r2SCAN meta-GGA predicts that YMgIn (space group P-62m) has a resistivity times mean free path of 83.6 10⁻¹⁶ Ω m², a resistivity times mean free path, along the best axis of 47.9 10⁻¹⁶ Ω m², a resistivity times mean free path, along the worst axis of 133.3 10⁻¹⁶ Ω m² and a spin polarisation of the current, negative for the minority spin of 0.00 %.
r2SCAN meta-GGA predicts that Ba5Pt3 (space group C2/m) has a net magnetic moment of 0.00 μB/atom.